We ran r2SCAN+rVV10 on AlGa$_{2}$InO$_{6}$ (C2/c) and found that its theoretical band-gap energy is 2.7 eV.

We ran HSE06 hybrid DFT on MnB(001) surface (Cmcm) (8.8 Å thick film) and found that its N(E) within ~0.2 eV of E$_{F}$ is 0.222 states/eV per atom, its spin polarisation of the electronic states near the Fermi level is -6.75 % and its largest on-site spin moment is 3.500 μ_B.

We ran PET-OMat-S (machine-learned potential) on Al$_{4}$InAsSb$_{2}$P$_{2}$ (Imm2) and found that its V/N is 26 Å³ per atom.

We ran HISS on Zn$_{3}$BeSeTe$_{3}$(010) surface (Cm) (8.3 Å thick film) and found that its theoretical lowest direct bandgap is 3.237 eV.

When ScK$_{3}$H$_{6}$ (C2/m) is calculated with r2SCAN+rVV10, the directionally averaged hole effective mass (harmonic mean) is 1.806 m_e.

When SnCd$_{2}$O$_{4}$ (C2/m) is calculated with MACE-MPA-0 (machine-learned potential) (remark: without LO-TO splitting), the highest phonon wavenumber at q = 0 (without LO–TO splitting) is 610 cm^-1.

When Pd$_{3}$Te$_{2}$ (R32) is calculated with TM, the N(E) within ~0.4 eV of E$_{F}$ is 0.385 states/eV per atom.

When a neutral antimony-site vacancy (V$_{\mathrm{Sb}}$) (site 3 of 4) in Al$_{2}$In$_{3}$AsSb$_{4}$ (Imm2) (30-site supercell) is calculated with GGA-PBEsol (remark: doubtful), the total spin magnetic moment of the cell is 0.394 μ_B and the largest on-site spin moment is 0.044 μ_B.